r2SCAN meta-GGA predicts that Hf2ZrGa3Al6 (Fmmm) (+0.8% biaxial strain in the (001) plane) has a cell volume per atom of 17.4 Å³/atom.
MACE-MPA-0 (machine-learned potential) predicts that MgRh2Al (P4/mmm) has a cell volume per atom of 14.4 Å³/atom.
rVV10 gives monoclinic PbCdS$_{2}$ (C2/m) a cell volume per atom of 24.1 Å³/atom.
PET-OMAD-S (machine-learned potential) gives tetragonal WVSi$_{2}$ (P4mm) a cell volume per atom of 13.3 Å³/atom.
Stillinger-Weber (force field) gives Zn5S4Te (R3m) (at 3 GPa) a cell volume per atom of 21.2 Å³/atom.
PET-OMAD-S (machine-learned potential) gives Hf5Ga2C3 (R-3m) (at 8 GPa) a cell volume per atom of 14.5 Å³/atom.
PBE0+SOC predicts that tetragonal MgIn$_{2}$SnAs$_{4}$ (I$\bar{4}$2m) (pressure: 1 GPa) has a cell volume per atom of 27.5 Å³/atom.
r2SCAN meta-GGA gives monoclinic Pb$_{2}$Sn$_{3}$HgTe$_{6}$ (Cm) a cell volume per atom of 32.5 Å³/atom.
DFT-LDA gives tetragonal InAl$_{2}$PAs$_{2}$ (I$\bar{4}$m2) (uniaxial [110] strain of -2%) a cell volume per atom of 22.9 Å³/atom.
rigid-ion Morse (force field) predicts that monoclinic strontium orthogermanate (P2$_{1}$/m) has a cell volume per atom of 16.8 Å³/atom.
r2SCAN meta-GGA predicts that In3Al4P7 (R3m) has a cell volume per atom of 22.7 Å³/atom.
HSE06 hybrid DFT predicts that rhombohedral Ca$_{2}$Cu$_{3}$Si (R$\bar{3}$m) has a cell volume per atom of 17.7 Å³/atom.